Computed values

Formula  Symmetry  Theory  Shortest distance from Cu to another atom [Å]
Cu2In  C2/m  r2SCAN meta-GGA  2.506
YCuS2  C2/m  HSE06 hybrid DFT  2.331